Hf3MoW2N6 (R32) by AM05 => mean density of states in a window of roughly ±0.4 eV centred on E$_F$ 0.416 states/eV per atom
Ag2In (Cmcm) by r2SCAN+SOC => mean density of states in a window of roughly ±0.4 eV centred on E$_F$ 0.278 states/eV per atom
TiW$_2$N$_3$ (R32) by HSE06 => mean density of states in a window of roughly ±0.4 eV centred on E$_F$ 0.280 states/eV per atom
Ti4Cr4C3N (I4mm) by vdW-DF-cx => mean density of states in a window of roughly ±0.4 eV centred on E$_F$ 0.412 states/eV per atom
CrMoNi$_8$ (P4/m) by LAK => mean density of states in a window of roughly ±0.4 eV centred on E$_F$ 1.149 states/eV per atom
NbTi$_5$C$_6$ (P$\bar{3}$m1), [0001] axis strained by +3%, remaining dimensions unchanged by PBEsol => mean density of states in a window of roughly ±0.4 eV centred on E$_F$ 0.231 states/eV per atom, E$_{strained}$ − E$_{unstrained}$ 14.16 meV/atom, tension-positive uniaxial stress 14.73 GPa
SrMgCdInSn (C2) by PBEsol => mean density of states in a window of roughly ±0.4 eV centred on E$_F$ 0.272 states/eV per atom, ω$_{max}$(Γ) of the simulation cell 223.3 1/cm, ΔH$_{mix}$ relative to SrMg$_2$InSn (I4mm) and SrCd$_2$InSn (I4mm) -12.95 meV/atom
Pd$_9$Al$_2$Cd (P$\bar{3}$m1) by PBEsol => mean density of states in a window of roughly ±0.4 eV centred on E$_F$ 0.805 states/eV per atom, shear modulus (VRH average) 50.39 GPa, E$_{Hill}$ 138.5 GPa, elastic modulus C$_{11}$ 274.8 GPa, elastic modulus C$_{12}$ 144.3 GPa, elastic modulus C$_{13}$ 129.5 GPa
L12 CrPd3 (Pm-3m) by r2SCAN+rVV10 => mean density of states in a window of roughly ±0.4 eV centred on E$_F$ 1.093 states/eV per atom, maximum site-projected spin moment 3.536 Bohr magnetons
NbPdSi (Pnma), on the lattice of HfPdSi by MS1 => mean density of states in a window of roughly ±0.4 eV centred on E$_F$ 0.559 states/eV per atom
IrRhPt$_{10}$ (C2/m) by r2SCAN => mean density of states in a window of roughly ±0.4 eV centred on E$_F$ 1.445 states/eV per atom
CoAgNi4Ga2 (I4/mmm) by WC => mean density of states in a window of roughly ±0.4 eV centred on E$_F$ 0.993 states/eV per atom, spin polarization near E$_F$ -51.45 %, maximum site-projected spin moment 1.435 Bohr magnetons
LaRh2In3 (P6/mmm) by HSEsol => mean density of states in a window of roughly ±0.4 eV centred on E$_F$ 0.566 states/eV per atom
ordered MgNi$_2$As$_{0.5}$P$_{1.5}$ (Amm2) by PBEsol => mean density of states in a window of roughly ±0.4 eV centred on E$_F$ 0.428 states/eV per atom, shear modulus (VRH average) 32.21 GPa, E$_{Hill}$ 89.53 GPa, ω$_{max}$(Γ) of the simulation cell 494.5 1/cm, polycrystalline Poisson's ratio ν (Hill average) 0.390, isotropic aggregate V$_P$ 5.691 km s⁻¹
ordered Si$_{0.125}$Ge$_{0.875}$ (R3) by HSE06 => mean density of states in a window of roughly ±0.4 eV centred on E$_F$ 0.117 states/eV per atom, mixing energy relative to Si and Ge in the Ia$\bar{3}$ structure 7.828 meV/atom
AgCuAlTe$_3$ (P1) by PBEsol => mean density of states in a window of roughly ±0.4 eV centred on E$_F$ 0.450 states/eV per atom, ω$_{max}$(Γ) of the simulation cell 314.2 1/cm